At the r2SCAN ΔSCF on r2SCAN+rVV10 geometries level, an O atom (bonded to C, and to Si of the surface; O-C 1.36 Å, O-surface Si 1.71 Å) of intact adsorbed Mo(CO)6 on clean (010)-oriented NiSi surface (Pnma convention, b shorter than a and c) (coverage 0.89 × 10¹⁴ cm⁻²) (remark: its lab check passed, but had no case like this; the thin slab distorts; the surface is metastable, as it has a lower form; at best metastable, as a reacted form is lower; a bond of the surface opens) shows an O 1s binding energy (referenced to the Fermi level, calibrated to one measured line) of 531.41 eV.
At the one-shot HSE06 on r2SCAN+rVV10 orbitals and geometries level, a slab model of the tetragonal ZrO2 (112) surface (P42/nmc, free-standing, 8 cation layers) (reference cell for hkl: 3.6 × 3.6 × 5.2 Å, adsorbate loading per face: 1 HCl per 37 Å²) (remark: not checked against measurements) shows a parent-crystal ΔE vs. bulk monoclinic (P21/c) of 96.6 meV per cation.
According to r2SCAN+rVV10 + spin-orbit coupling, free-standing single layer of WSi2N4 with one Si atom missing (remark: an unsure charge correction; such values missed their lab check) has a transition level ε(−/2−) measured from the VBM of 0.86 eV, a transition level ε(−/2−) measured down from the CBM of 1.37 eV and a Fermi-level position of the -1/-2 charge-state transition, with the vacuum level as zero of -4.35 eV.
At the ωB97X-D3(BJ) level, gaseous TeF3⁻ (singlet, anion of: tellurium trifluoride) shows an E_ZPE of 0.129 eV.
According to a collision-limit estimate on CCSD(T)//PBE0-D3(BJ), the gas-phase reaction AgCl → Ag + Cl (remark: not checked against measurements) has an upper bound on log10(k∞/s⁻¹) at 200 °C of -18.8, an upper bound on log10(k∞/s⁻¹) at 300 °C of -13.0 and an upper bound on log10(k∞/s⁻¹) at 400 °C of -8.9.
At the r2SCAN+rVV10 level, a Pca2_1 Hf0.5Zr0.5O2 (001) slab in vacuum (3 cation layers) (polar axis along c, alternating Hf and Zr planes, 2 H2O adsorbed on each surface and 1 H⁺ transferred from the positive to the negative surface per 26 Å² cell) (remark: not checked against measurements) shows a mean cation–O bond length for 3-coordinate O on the negatively polarized surface of 2.10 Å, an average partial charge (Bader) of O with cation coordination number 3 at the negative polar surface of -1.31 e, an average M–OH bond length for OH attached to 1 metal center at the P− surface of 2.16 Å, a Bader charge averaged over OH species bonded to 1 cation at the surface with negative bound charge of -0.70 e, a mean bond length ⟨d⟩ between OH and its 2 cation neighbours on the face with negative bound charge of 2.19 Å and a mean Bader charge of μ_2-OH on the face at the negative end of the polarization of -0.69 e.
At the ωB97M-V//r2SCAN+rVV10 level, the reaction Hf(THF)* + THF(g) → Hf(THF)2* at a top Hf atom (originally bonded to 4 O and 3 Cl) on chlorinated monoclinic HfO2(-111) surface at a Cl coverage of 9.2 nm⁻² (1.31 nm² supercell) (remark: not checked against measurements; a state may be metastable; crowded by its periodic images; includes the strain of a crowded layer; may include a rearrangement of the surface) shows a ligand uptake energy (negative = exothermic) of -0.88 eV.
At the r2SCAN+rVV10 level, cluster of 6 Pt atoms on Ag(111) (lowest-energy flat-lying configuration) shows a smallest Pt-Pt separation within the cluster of 2.57 Å, a distance to the nearest surface Ag atom of 2.72 Å, a Bader net charge on the supported cluster (positive = electron-deficient) of -1.22 e, a ms of the cluster (Hirshfeld, net) of 1.8 μ_B and a cluster adhesion energy referenced to the unrelaxed gas-phase cluster in its supported shape (positive means bound) of 11.26 eV.
At the r2SCAN level, lithium on the gallium site (LiGa) in monoclinic gallium sesquioxide (Wyckoff position 4i, 4-fold coordinated by O, average bond length 1.85 Å) (remark: the spin is unsure; this charge state isn't settled) shows an on-site magnetic moment of Li in the 0 charge state, integrated over the PAW sphere of -0.01 μ_B.
According to PBEsol, Ti at the coincidence interface of Cu(111) with Ti(0001) (1 solute per 0.66 nm², 4:3 surface unit cell match, twist angle 30°, Ti strain -0.6% and -0.6%) (remark: not checked against measurements; an idealized interface, with no sites tried inside the Ti) has a ΔE_seg for the most stable segregation site, bulk Cu substitutional reference (negative = attractive) of -0.08 eV.
At the r2SCAN level, an O atom (bonded to 3 In at 2.08 to 2.18 Å) in amorphous In-Ga-Zn-O (In:Ga:Zn = 3:1:2) (undefected host, quenched structure no. 2) (remark: such values missed their lab check; a learned potential made the glass) shows a nuclear quadrupole coupling constant C_Q of ¹⁷O of 5.02 MHz and a quadrupolar asymmetry of 0.73.
At the r2SCAN+rVV10//rev-vdW-DF2 level, atomic H adsorbed on Al/Ni-terminated NiAl(110) precovered with 1.8 Ni(Cp) per nm² (supercell area of 1.64 nm²) (remark: the same calculation in rev-vdW-DF2 missed its lab check on clean surfaces; the clean surface's cell may differ in width) shows a change in adsorption energy relative to the clean surface (positive = weaker binding) of -0.09 eV.